compound; symmetry; case; theory; remark; work function φ [eV]
LaYAgZn (110); P4mm, no. 99; film thickness 5.1 Å; r²SCAN; -; 2.97
Y₂FeIrGa₄ (110); Amm2, no. 38; film thickness 8.9 Å; HISS; not the ground state; 3.86
MgScIr2Ga2; P-3m1; (11-20) surface, 8.7 Å film; PBEsol; -; 4.41
Sc₂Ge (001); P4/nmm, no. 129; film thickness 22.3 Å; HSE06; -; 3.10